{"compound": "InMgPdRu", "space_group": "F4̄3m", "method": "PET-OMAD-S (machine-learned potential)", "volume per atom [Å³/atom]": 16}
{"compound": "CSc₅", "space_group": "R3̄m", "method": "DFT-PBEsol", "volume per atom [Å³/atom]": 21}
{"compound": "MgScSi2", "space_group": "P4/mmm", "method": "r²SCAN+D3(BJ)-ATM", "volume per atom [Å³/atom]": 17}
{"compound": "S₆SnTiZr", "space_group": "Cm", "system": "biaxially strained by +0.8% in the (001) plane", "method": "MACE-MPA-0+D3(BJ) (machine-learned potential)", "volume per atom [Å³/atom]": 21}
{"compound": "AgGaW", "space_group": "P4/nmm", "method": "DFT (LDA)", "volume per atom [Å³/atom]": 15}
{"compound": "Ni2GeSb", "space_group": "P-6m2", "method": "PET-OMat-S (machine-learned potential)", "volume per atom [Å³/atom]": 16}
{"compound": "BiGe₂SbTe₅", "space_group": "R3m", "method": "r²SCAN+rVV10", "volume per atom [Å³/atom]": 31}
{"compound": "antifluorite CMg₂", "system": "biaxially strained by +3% in the (001) plane", "method": "vdW-DF-cx", "volume per atom [Å³/atom]": 15}
{"compound": "BeCdSe₂", "space_group": "P4̄m2", "system": "biaxially strained by +0.5% in the (001) plane", "method": "DFT-PBEsol", "volume per atom [Å³/atom]": 22}
{"compound": "Co₂PdSn₄", "space_group": "R3̄m", "method": "MACE-MPA-0 (machine-learned potential)", "volume per atom [Å³/atom]": 19}
{"compound": "LiScSe₄Zn₂", "space_group": "I4̄2m", "system": "at a pressure of 1.5 GPa", "method": "PET-OMat-S (machine-learned potential)", "volume per atom [Å³/atom]": 24}
{"compound": "Ag2SbTe", "space_group": "P-6m2", "method": "r²SCAN+SOC", "volume per atom [Å³/atom]": 25}